First-principles data

Hf16F [P-3m1], no spin by DFT-r2SCAN => formation energy per atom -0.2 eV atom⁻¹
Ba<sub>8</sub>Sr<sub>8</sub>Ca<sub>7</sub>MgMo<sub>8</sub>O<sub>48</sub> [F-43m, #216] by DFT-r2SCAN => formation energy per atom -2.9 eV atom⁻¹